Simulation summary

With G₀W₀@r2SCAN, we obtain for Th2LaON3 in R-3m a calculated G₀W₀ gap of 2.58 eV. With G₀W₀@r2SCAN, we obtain for GeSiO4 in P3_121 a calculated G₀W₀ gap of 8.20 eV. With G₀W₀@r2SCAN, we obtain for CsGa(SeO4)2 in P-3 a calculated G₀W₀ gap of 6.65 eV. With G₀W₀@r2SCAN, we obtain for Sc3Li2RbO6 in P2/m a calculated G₀W₀ gap of 6.07 eV. Calculations on HfBa2O4 in I4/mmm with G₀W₀@r2SCAN yield a calculated G₀W₀ gap of 5.33 eV. With G₀W₀@r2SCAN, we obtain for TiLu2O5 in Cmcm a calculated G₀W₀ gap of 5.36 eV. With G₀W₀@r2SCAN, we obtain for Au2BeO4 in P4/nmm a calculated G₀W₀ gap of 3.15 eV. With G₀W₀@r2SCAN, we obtain for Ba2BeSiO2N2 in Pmna a calculated G₀W₀ gap of 5.04 eV. With G₀W₀@r2SCAN, we obtain for SrTeO3 in P2_1/c a calculated G₀W₀ gap of 5.93 eV. Calculations on beta-K2SO4-type Ba2SiO4 with G₀W₀@r2SCAN yield a calculated G₀W₀ gap of 7.48 eV. With G₀W₀@r2SCAN, we obtain for AlVP4O14 in P-1 a calculated G₀W₀ gap of 3.37 eV. With G₀W₀@r2SCAN, we obtain for ScMgCsSe2S in P2_1/m a calculated G₀W₀ gap of 3.63 eV. Calculations on LuAlS3 in P-3m1 with G₀W₀@r2SCAN yield a calculated G₀W₀ gap of 2.88 eV. Calculations on Sc2BiSbO8 in Imm2 with G₀W₀@r2SCAN yield a calculated G₀W₀ gap of 2.14 eV. Calculations on Ba4Be3SiO6N2 in C2 with G₀W₀@r2SCAN yield a calculated G₀W₀ gap of 4.89 eV. Calculations on BiY3S6 in C2/m with G₀W₀@r2SCAN yield a calculated G₀W₀ gap of 2.91 eV. Calculations on Sn3Br4F8 in P2_1/c with G₀W₀@r2SCAN yield a calculated G₀W₀ gap of 4.47 eV. With G₀W₀@r2SCAN, we obtain for Mg11CdZn12O24 in P-3m1 a calculated G₀W₀ gap of 4.40 eV. Calculations on Al2ZnO4 spinel with G₀W₀@r2SCAN yield a calculated G₀W₀ gap of 7.26 eV. Calculations on InGa3B4O12 in C2/c with G₀W₀@r2SCAN yield a calculated G₀W₀ gap of 5.86 eV. Calculations on Ba3AlHO4 in Pnma with G₀W₀@r2SCAN yield a calculated G₀W₀ gap of 6.33 eV. Calculations on AlGa3Sm4Sr4O16 in P1 with G₀W₀@r2SCAN (remark: 4f levels left out) yield a calculated G₀W₀ gap of 6.15 eV. With G₀W₀@r2SCAN, we obtain for Ge7SiO16 in Cmmm a calculated G₀W₀ gap of 4.88 eV. With G₀W₀@r2SCAN, we obtain for Be2MgN2 in P-3m1 a calculated G₀W₀ gap of 6.24 eV.